A surface Ir atom (bonded to 9 Ir, and to O of the adsorbate; 0.1 Å above the adsorbate-free surface's top heavy atom) beside intact adsorbed acetic acid on bare Ir(111) (coverage 0.98 per nm²) was studied in RPBE ΔSCF on r2SCAN+rVV10 geometries, where its Ir 4f7/2 core-level binding energy relative to E<sub>F</sub> (calibrated against one experimental peak) equals 60.69 eV and its Ir 4f7/2 chemical shift referenced to the substrate's own Ir 4f7/2 line equals -0.12 eV.